First-principles data

Formula, Space group, System, Functional, Total energy with respect to the R3m configuration with 43% unlike-atom pairs [meV/atom]
Al2Ga2BP5, "R3m, #160", ordered R3m structure with 0% unlike-atom pairs, hybrid DFT (HSE06), 0.541